bixbyite indium oxide (space group Ia-3, #206), cobalt dopant on an indium site (CoIn), charge 0, spin 2, on the In site with 6 O at a mean 2.18 Å, about S6 symmetry, nucleus: In with 6 O at 2.13 to 2.24 Å, 3.81 Å from the atom with the most spin, mean of 6 alike by r2SCAN on HSE06 geometries => net spin on the atom (in its Voronoi cell) 0.003 electrons
InGaZnO4 in a low-density amorphous state at 4.75 g/cm³, O atom (bonded to 1 In, 1 Ga and 1 Zn; 2.95 Å from the defect) at interstitial H (charge -1; as H on metal; nearest metals In at 1.8 Å, Ga at 2.7 Å, Zn at 2.8 Å, Ga at 3.1 Å and In at 3.3 Å) by r²SCAN (remark: such values missed their lab check; a learned potential made the glass; usually not the lowest form at this charge) => quadrupole coupling C_Q of ¹⁷O 5.79 MHz, field-gradient asymmetry η 0.48
hydrogenated amorphous silicon carbide (SiC:H) with 42% H (modelled as Si40C44H60), reaction Si-CH3 + HCl → Si-Cl + CH4 of one molecule with one Si-CH3 bond, mean over 3 typical bonds by r2SCAN+rVV10 (remark: barely checked against measurements; the glass is a bond-switching model; probably about 0.2 eV too low, to judge by coupled cluster on molecules; at some sites a higher saddle may lie on the way) => transition-state energy (relative to the free gas and the empty glass) 1.37 eV, activation barrier (from the molecule's lowest state beside the bond) 1.22 eV
wurtzite AlN (space group P63mc), interstitial W by r²SCAN (remark: the spin is unsure; a lower state may be missing) => unpaired electrons (charge +1) 1, unpaired electrons (charge 0) 0.0, local moment on the W atom (charge +1, in its PAW sphere) 0.71 μB
NH2 adsorbed on PtSi(011) with Si termination (axes b < a < c), 1.58 nm² cell by rev-vdW-DF2 (remark: the surface itself rearranges; lies above a mixture of thinner and denser layers in rev-vdW-DF2) => work function (7.0 per nm²) 3.36 eV, mean Bader charge per adsorbate (7.0 per nm²) -0.73 e, work function (7.6 per nm²) 3.09 eV, mean Bader charge per adsorbate (7.6 per nm²) -0.73 e
an O vacancy near the interface of SiO2 on Si(001), 0.0 Å into the Si from interface 1, total charge 0, reaction: Si-Si + HF → Si-F + H-Si by HISS (remark: one path at one site in one model; an end point may not be fully relaxed; the path dips below its end; the reactants have a lower arrangement; not checked against measurements) => reaction energy (final less initial state) -0.20 eV
Pb-substituted rutile TiO2 (16-f.u. supercell, 1 Pb_Ti, 1 oxygen vacancy), lowest arrangement found, stress-free, space group Cm, the ideal rutile cell's axes a ≤ b by r2SCAN+rVV10 (remark: not checked against measurements; the rutile cell is partly reconstructed; the rutile cell can't hold a distortion that may lower it; undoped rutile TiO2 comes out much too soft; includes local shifts around the defects) => mean polar displacement of Ti along a 0.004 Å, mean polar displacement of Ti along b 0.004 Å, mean polar displacement of Ti along c 0.033 Å
Si0.5Ge0.5(100), with OH on each dimer's Si and H on its Ge, on alternate sides of the row, aniline adsorbed, 1.22 nm² cell, gas at 10 Pa by transition-state theory on ωB97M-V//r2SCAN+rVV10 (remark: not checked against measurements; one random arrangement of the alloy) => log10 of the equilibrium fractional coverage by the intact molecule, ignoring reactions (250 °C) -6.6
dissociation of adsorbed MoOI4 into MoOI3* and I* on Si-terminated Mo3Si(110) by RPBE//rev-vdW-DF2 => activation barrier from the adsorbed reactant 0.13 eV, energy of the transition state relative to the gas-phase reactant -2.08 eV
Br/Si(001)-(2×1), Br-covered everywhere but the reaction site, reaction PH3(g) → PH2* + H* (dissociative adsorption) at the two atoms of one dimer (bare Si and bare Si), 2.36 nm² cell by HSE06-D3(BJ)//r2SCAN+rVV10 with a ωB97M-V cluster correction (remark: r2SCAN+rVV10 missed its lab check on barriers) => activation barrier (from the adsorbed state) 0.98 eV, transition-state energy (relative to the separated reactants) -0.51 eV, reverse barrier 2.03 eV
gas-phase dissociation As(SiMe3)Cl2⁻ → As(SiMe3)Cl + Cl⁻ by ωB97M-V//ωB97X-D3(BJ) (remark: not checked against measurements) => dissociation energy at 0 K 1.29 eV
chlorinated monoclinic HfO2(-111), with 2.3 terminal Cl and 6.9 bridging Cl per nm², recoil ejection of Cl from the surface, kick along the outward normal to the Cl atom, which has 1 Cl-Hf bond to the surface and is outermost, 1.31 nm² cell at 0 K by r²SCAN => length of its Cl-Hf bond to the surface (before the kick) 2.42 Å, Bader charge of the kicked Cl (before the kick) -0.66 e, mean Bader charge of the Hf bonded to it (before the kick) 2.57 e
gas-phase dissociative electron attachment e⁻ + SiF3(OEt) → SiF3 + OEt⁻ by PBE0-D3(BJ)//ωB97X-D3(BJ) (remark: not checked against measurements) => thermochemical threshold energy at 0 K 3.62 eV
the reaction Mo(CH2CHCHCH2)3(g) + 12 HCOOH(g) → Mo(s) + 24 CO(g) + 21 H2(g) by ωB97M(2) with measured sublimation enthalpies (remark: the same calculation in ωB97M-V missed its lab check) => reaction enthalpy at 298 K 16.52 eV
amorphous In-Ga-Zn oxide (In:Ga:Zn = 2:1:2), O atom (neighbours In at 2.11 Å (which has 5 O), In at 2.18 Å (6 O), In at 2.18 Å (6 O), In at 2.46 Å (6 O)), defect-free, quenched sample 2, 1 eV broadening, energy scale calibrated to ZnO's measured peak by LAK with a full core hole on r2SCAN geometries (remark: such values missed their lab check; a learned potential made the glass) => onset of the O K-edge absorption (where the cross-section reaches 0.25 Mb) 531.53 eV, centroid of the O K-edge absorption (over 528 to 548 eV) 537.99 eV, peak energy of the O K-edge absorption (1st of 3 peaks) 533.5 eV, peak energy of the O K-edge absorption (2nd of 3 peaks) 537.5 eV, peak energy of the O K-edge absorption (3rd of 3 peaks) 539.6 eV
BaCu8As4 (space group I4/m, #87), r2SCAN structure by HSE06 + Boltzmann transport with a constant relaxation time (remark: the same calculation in r2SCAN missed its lab check on Hall coefficients for a constant mean free path; so anisotropic that a polycrystal's value can lie far from the mean) => ordinary weak-field Hall coefficient at 295 K (negative if electron-like) (field along a) 4.51 ×10⁻¹⁰ m³/C, ordinary weak-field Hall coefficient at 295 K (negative if electron-like) (field along c) 11.9 ×10⁻¹⁰ m³/C, ordinary weak-field Hall coefficient at 295 K (negative if electron-like) (averaged over directions) 6.98 ×10⁻¹⁰ m³/C
RuO4 adsorbed on the clean m-WO3(001) surface, coverage 0.92 per nm², intact by HSE06-D3//r2SCAN+rVV10 (remark: not checked against measurements) => adsorption energy (negative if bound) -0.81 eV
a vacancy of Hf in free-standing monolayer 1T-HfS2 by HSE (remark: the same atoms are lower as another defect; one charge is never the lowest in HSE06 (negative U); such values missed their lab check) => transition level above valence band (+2/+1) 0.57 eV, transition level below conduction band (+2/+1) 1.61 eV, transition level relative to the vacuum level (+2/+1) -6.49 eV
unsupported (11-20) nanosheet of 11 cation layers taken from the wurtzite polymorph of GaN (P6_3mc), bare by one-shot HSE06 on r2SCAN+rVV10 orbitals and geometries (remark: not checked against measurements) => surface energy (mean of both faces) 1.88 J/m2, energy relative to the bulk wurtzite (P63mc) phase 304.4 meV per cation
magnesium oxide (space group Fm-3m, #225), in tension along [110], other stresses relaxed by RPBE (remark: the same calculation in r2SCAN missed its lab check; in r2SCAN an instability sets in before the peak) => ideal tensile strength (first peak of the true stress) 26.8 GPa
model SiOCH: methylated a-SiO2, 2.8 Si-CH3 nm⁻², 1.4 OH nm⁻², (3-aminopropyl)triethoxysilane adsorbed, 1.45 nm² cell, gas at 10 Pa by transition-state theory on rev-vdW-DF2//r2SCAN+rVV10 (remark: not checked against measurements; one patch of a glass that a learned potential made; the slab may have a lower form) => log10 of the equilibrium fractional coverage by the intact molecule, ignoring reactions (250 °C) -5.6
monoclinic (P21/c) Hf0.5Zr0.5O2 with Nd on 18.8% of the cation sites and compensating vacancies on 4.69% of the O sites, stress-free, one quasi-random Hf13Zr13Nd6O61 cell by HSE (remark: a more distorted form of the stress-free monoclinic phase is lower) => mean static permittivity (at fixed strain) 18.5, lowest principal static permittivity (at fixed strain) 16.4, middle principal static permittivity (at fixed strain) 19.1, highest principal static permittivity (at fixed strain) 20.1
SiCH3* → CH3* + Si* step on the Si-terminated CoSi2(111) slab by optB88-vdW//rev-vdW-DF2 (remark: not checked against measurements) => reaction energy (each species adsorbed separately) 0.33 eV
interstitial H in a non-crystalline In-Ga-Zn mixed oxide (In:Ga:Zn = 1:3:2 by moles of metal), charge +1, as a hydroxyl whose O is bonded to Ga at 1.91 Å, Ga at 1.95 Å, with the next O 1.66 Å from H by r²SCAN (remark: a learned potential made the glass; this method's wavenumbers just missed their lab check) => harmonic O-H stretch wavenumber 3139 cm-1, O-H bond length 0.993 Å, Bader charge of H 0.63 e
gallium-doped wurtzite Al0.67Sc0.33N (8.33% of cation sites), (0001) film at +3% biaxial strain, one quasi-random Al28Sc16Ga4N48 cell by r2SCAN+rVV10 => mean Born effective charge of Al (perpendicular to c) 2.66 e, mean Born effective charge of Al (along c) 2.85 e, mean Born effective charge of Sc (perpendicular to c) 2.99 e, mean Born effective charge of Sc (along c) 3.40 e, mean Born effective charge of Ga (perpendicular to c) 2.68 e, mean Born effective charge of Ga (along c) 2.96 e
amorphous Si3N4 surface with 4.3 NH2 nm⁻² and 4.3 NH nm⁻², reaction Ru(dmbd)(CO)3 → RuC9H10O3(NH2)* (in which the surface's Si-N bond parts, with what it took from the surface in brackets; Ru(dmbd)(CO)3 = tricarbonyl(2,3-dimethylbutadiene)ruthenium) at a full inhibitor layer of acetic acid (bound by AcOH + NH2* → C2H3O2* + NH3; 4.3 per nm²), less one molecule per cell,, 1.16 nm² cell by rev-vdW-DF2//r2SCAN+rVV10 (remark: not checked against measurements; its edge-sharing tetrahedra may be unusually reactive; one patch of a glass that a learned potential made; the slab has a lower form) => reaction energy (from the separated reactants to the adsorbed products) -0.41 eV
SiClI adsorbed on Si-terminated ZrSi2(021) (axes c < a < b) by r2SCAN+rVV10//rev-vdW-DF2 (remark: the same calculation in rev-vdW-DF2 missed its lab check) => formation energy (against HCl(g), SiH4(g), HI(g) and H2(g)) -2.67 eV
In0.25Ga0.75N(0001) surface with spectator H adatoms away from the reaction site, reaction NH2* + H* → NH3(g) (recombinative desorption) at two neighbouring top atoms (Ga-NH2 and Ga-H), H on three top atoms in four, 1.11 nm² cell by transition-state theory on RPBE//r2SCAN+rVV10 (remark: r2SCAN+rVV10 missed its lab check on barriers; one random arrangement of the alloy; the products lie above the transition state) => log10 of the rate constant of crossing the barrier in s⁻¹ (700 °C) 6.9, log10 of the rate constant of crossing the barrier in s⁻¹ (900 °C) 8.0, log10 of the rate constant of crossing the barrier in s⁻¹ (1100 °C) 8.7
ZrH⁻ formation by electron attachment to gas-phase ZrHF with loss of a neutral fluorine atom by PBE0-D3(BJ)//ωB97X-D3(BJ) (remark: not checked against measurements) => thermochemical threshold energy at 0 K 5.98 eV
gaseous WO2Br2 by PBE0-D3(BJ) => dipole moment 2.22 D, HOMO energy -9.36 eV, theoretical HOMO-LUMO gap 5.98 eV, zero-point energy 22.0 kJ/mol, standard entropy at 298 K 365 J/(mol K)
RuCp2 adsorbed on bare β-Mo2N(001), coverage 0.69 per nm², intact by r2SCAN+rVV10 (remark: partly dissociated, with a bond stretched by over 18%; the surface is metastable, as it has a lower form; a bond of the surface opens) => deformation energy of the surface 1.90 eV, deformation energy of the adsorbate 7.58 eV, interaction energy of the deformed adsorbate and surface -11.77 eV, nonlocal dispersion term of the adsorption energy -1.17 eV
cobalt monosilicide (space group P2_13, #198), freestanding nanowire (growth direction [110], diameter 0.55 nm), 14 atoms per repeat, as Co7Si7 by r²SCAN (remark: partly reconstructed from the ideal cut; magnetic here, unlike the bulk, perhaps spuriously) => largest atomic magnetic moment 1.77 μB, lowest atomic magnetic moment (negative if opposed to the largest) -0.04 μB, net sum of the atomic magnetic moments (per 14-atom cell) 8.77 μB